DFT results

monoclinic hafnia (No. 14), selenium-on-oxygen substitution, charge -1, spin 1/2, on the O site with 3 Hf at a mean 2.08 Å, about C1 symmetry, nucleus: Hf with 7 O at 2.05 to 2.27 Å, 5.53 Å from the atom with the most spin
functional: DFT-HSE06
remark: hardly checked against measurements for such a metal; the orbital term is left out, and may be large; the isotropic part lacks core polarization
smallest-magnitude principal value of the ¹⁷⁷Hf hyperfine tensor: 10.2 MHz
¹⁷⁷Hf HFC principal value Aii (second largest in magnitude): 10.9 MHz
¹⁷⁷Hf A-tensor eigenvalue of largest magnitude: 11.2 MHz